Calculated properties

Compound, Symmetry, Method, Result
Ce2N6PaSr3, #12, DFT-r2SCAN, mean Sr Bader volume 17.7 Å3; mean Ce Bader volume 17.8 Å3; mean Pa Bader volume 17.1 Å3; mean N Bader volume 16.9 Å3
Cu6Ga6Sr, #71, DFT-r2SCAN, mean Sr Bader volume 16.5 Å3; mean Cu Bader volume 13.6 Å3; mean Ga Bader volume 15.9 Å3